formula, symmetry, system, method, remark, result
Zr6ON2(010), "Pnnm, #58", -, r2SCAN, -, specific surface energy 2.4 J m-2
Zr3GeSi, Cmmm, (210) surface, r2SCAN, -, electron work function 3.7 eV
rocksalt InTe, -, -, r2SCAN+rVV10, -, transparency bandwidth above the lowest plasmon energy 0.11 eV; width of the energy window where the principal components of Re ε differ in sign 0.00 eV; chroma C* 17; CIELAB lightness 73; a* (redness/greenness) -10; b* component in CIE L*a*b* color space -13
AlYSe3, "Pm, #6", -, r2SCAN+rVV10, -, computed band gap 2.0 eV
Pd4LaSb2(310), "P42/mnm, #136", -, r2SCAN, -, electron work function 3.9 eV
Ge4SiSe6, "Cc, #9", -, r2SCAN+rVV10, -, mass density 4.52 g/cc; energy relative to the most stable decomposition products 129 meV atom⁻¹; cohesive energy Ec 3.57 eV/atom
Co2Na3SbO6, "C2/m, #12", -, HSE06, -, computed band gap 3.2 eV
SnZrSe4, "P-3m1, #164", -, optB86b-vdW, -, mass density 5.65 g/cc; energy relative to the most stable decomposition products 30 meV atom⁻¹
NbTi3C4, "Cmmm, #65", -, r2SCAN, -, "300 K resistivity of 8-nm-wide square nanowires from r2SCAN, corrected for spin-orbit interaction where applicable 22.3 micro-ohm cm; τ_Drude(300 K) 11.71 fs; phonon contribution to the resistivity at 77 K from Ziman's formula with the r2SCAN functional and any spin-orbit coupling (SOC) correction 0.88 micro-ohm cm; r2SCAN plasma frequency 5.18 eV; phonon-limited TCR at 300 K (r2SCAN, including any SOC correction) 0.503 % per K; maximum-to-minimum directional resistivity ratio from r2SCAN with any spin-orbit coupling correction 1.04"
La3GaSe6, Cmc21, -, r2SCAN, -, average volume per atom 30 Å3/atom
Ti3GeO, "Cmcm, #63", spin-orbit: if heavy, isotropic Eliashberg theory in r2SCAN, -, "Tc (iso. Eliashberg, r2SCAN, incl. any SOC correction) 1.0 K"
In5Co2Zr4, "P2/m, #10", -, "r2SCAN+rVV10, for the best-conducting or the mean polarisation", above a zero of ε1 at 0.93 eV that is too damped to count, lowest plasmon energy for the most conductive or the average polarisation 14.28 eV
ZrSc4O(010), "C2/c, #15", -, r2SCAN, -, electron work function 3.4 eV
PdMg6(111), "Cmcm, #63", -, r2SCAN, -, specific surface energy 0.9 J m-2
Ca2TmSbO6, P21/c, -, HSE06, -, mass density 6.05 g/cc; energy relative to the most stable decomposition products -41 meV atom⁻¹
Zr6RaO13, "P-1, #2", -, r2SCANh, -, ε_inf 4.08; lowest optical phonon frequency at Γ 41 cm⁻¹; highest zone-centre vibrational frequency including the LO shift 810 cm⁻¹
Ni13Y4C4, "Cmmm, #65", -, r2SCAN, -, formation energy from the elements -0.3 eV/atom
Ru2SrO6, "P-31m, #162", -, "HSE06, on the structure from r2SCAN, of the electrons alone, at long wavelengths", -, Δn 0.974; index of refraction 2.522
V2Ga4O9, "P-3c1, #165", -, Boltzmann equation in r2SCAN+U, -, κC/(κP + κC) at T = 300 K (r2SCAN+U phonon BTE) 16.85 %; average phonon linewidth-to-frequency ratio at 300 K from the Boltzmann transport equation with r2SCAN+U 2.94 %
Cd2PdCa, "Pnma, #62", -, "r2SCAN, from the Fermi surface", -, mean plasma energy ħω_p 4.18 eV
In4YLi3(11-20), "R-3m, #166", -, r2SCAN+rVV10, -, electron work function 3.9 eV
Co3Fe8TiHo(103), "Imm2, #44", -, r2SCAN, -, specific surface energy 2.3 J m-2
Cd2MgSe2S, "Cmc21, #36", -, Boltzmann equation in r2SCAN+rVV10, -, "coherence fraction κC/(κP + κC) at 300 K from r2SCAN BTE calculations 2.22 %; lattice thermal conductivity anisotropy ratio κ_max/κ_min at 300 K (BTE, r2SCAN) 1.14; lowest principal lattice thermal conductivity at 300 K from the phonon Boltzmann equation with r2SCAN force constants 3.89 W/m-K; mean relative spectral width of the phonon modes at 300 K from Boltzmann transport theory at the r²SCAN level 1.76 %; direction-averaged lattice contribution to the thermal conductivity at 300 K from Boltzmann transport theory at the r2SCAN level 4.15 W/m-K"
Nb4Sr5O15, "P-3c1, #165", -, r2SCANh, -, formation energy from the elements -3.2 eV/atom
Ti4GaN3, "P63/mmc, #194", -, "r2SCAN, from the optical spectrum", -, ħω_p (Drude) 1.71 eV
GaZn2AgSe4, "I-42m, #121", -, r2SCAN, -, formation energy from the elements -0.7 eV/atom
Sr2TmTaO6, P21/c, (10-1) surface, r2SCAN, -, specific surface energy 1.3 J m-2
Mg2Al2Te5, P-3m1, -, r2SCAN+rVV10, -, "a-axis lattice thermal conductivity at 300 K (r2SCAN, phonon BTE) 4.62 W/m-K; b-axis lattice thermal conductivity at 300 K from the Boltzmann transport equation with r2SCAN 4.62 W/m-K; c-axis lattice thermal conductivity at 300 K from the Boltzmann transport equation with r2SCAN 0.79 W/m-K; phonon mean-free-path at a normalised accumulated thermal conductivity of 0.5 at 300 K (Peierls–Boltzmann equation, r²SCAN) 24.1 nm; κL (avg., isotopically pure, 300 K, r2SCAN-BTE) 3.43 W/m-K; four-phonon contribution to the total scattering rate of heat-carrying phonons at 300 K (BTE, r2SCAN) 13.4 %"
InAuCa, "Pnma, #62", -, r2SCAN, -, elastic shear modulus 24 GPa; Young's modulus of elasticity 64 GPa
Cu2GeTeS2, "Imm2, #44", -, r2SCAN, -, LTC in the direction of easiest heat flow at 300 K from the phonon Boltzmann equation at the r2SCAN level 7.09 W/m-K
Nb2SrO6, "Pbcn, #60", -, HSE06, -, "κL along the highest-κL direction (BTE, HSE06, 300 K) 4.79 W/m-K"
InGeSe3, P-31m, -, HSE06, -, computed direct gap Eg^dir 1.84 eV